Within r²SCAN+U, the (310) surface of Ti2VO5 (space group C2/c) is found to have a surface energy per unit area of 1.30 J m⁻².